First-principles data

* bare, unpassivated (110) RuAl, surface Ru atom (bonded to 6 Al and 4 Ru, and to Si of the adsorbate; 0.1 Å below the adsorbate-free surface's top heavy atom) beside intact adsorbed SiF4, 1.00 nm⁻² coverage: PBEsol ΔSCF on r²SCAN+rVV10 geometries (remark: its lab check passed, but had no case like this; partly dissociated, with a bond stretched by over 18%; at best metastable, as a reacted form is lower) XPS chemical shift of Ru 3d5/2 from the substrate component 0.08 eV